DFT results

4H-silicon carbide, Au replacing C (Au_C), 4H polytype, hexagonal (h) C site, charge +1, no free-carrier scattering, 1e20 defects/cm³ / HSE06 (partly with r2SCAN force constants) + T-matrix and Boltzmann transport (remark: the same calculation in r2SCAN missed its lab check on dopants that give free carriers; the defect's scattering is probably a little low; from a small supercell, whose images affect the defect strongly) / κ_lat perpendicular to c at 300 K: 86.3 W m⁻¹ K⁻¹ / κ_L ∥ c at 300 K: 81.9 W m⁻¹ K⁻¹